We ran GGA-PBEsol on BiGaSeO6 (P312) (on the lattice of BiGaTeO6) and found that its computed band gap is 1.48 eV.
We ran HSEsol on KNa4CuO2Se (No. 123) (+3% [001] uniaxial strain, lateral dimensions fixed) and found that its computed band gap is 2.60 eV.
When zincblende BeSe (No. 216) is calculated with HSE, the computed band gap is 3.53 eV. In the lab, it shows a band gap of 4.2 eV.
We ran HSE on LiNaGa2S4 (I-4) and found that its computed band gap is 4.01 eV.
We ran HSEsol on AuSn (No. 139) and found that its computed band gap is 0.00 eV. In the lab, AuSn (B8_1, P63/mmc) shows a band gap of 0 eV (a metal, no gap).
When ilmenite-type NaNbO3 is calculated with HSE, the computed band gap is 5.63 eV. Measurements on NaNbO3 (Pbcm) find a band gap of 3.4 eV (approximate typical value).
We ran GGA-PBEsol on In3Ga2AsBi4 (No. 160) (lattice fixed to that of In3Ga2AsSb4) and found that its computed band gap is 0.00 eV.
We ran HSE on α-PbO2 (Pbcn) and found that its computed band gap is 0.20 eV. Experimentally, PbO2 (β, P42/mnm) has an optical gap of 1.7 eV.
We ran WC on Li4AgAu3S4 (C2/m) and found that its computed band gap is 1.20 eV.
When VNbWC3 (I4mm) (+0.5% uniaxial strain along [100]) is calculated with HSE, the computed band gap is 0.00 eV.
When Rb2P3N3 (No. 69) is calculated with BEEF-vdW, the computed band gap is 0.88 eV.
We ran PBEsol+D3(BJ) on Zn4InGaO7 (No. 194) and found that its computed band gap is 0.99 eV. In experiments on Zn4InGaO7 (amorphous), the optical gap is 2.85 eV (298 K, nominal target composition, film Zn content differs, Tauc plot).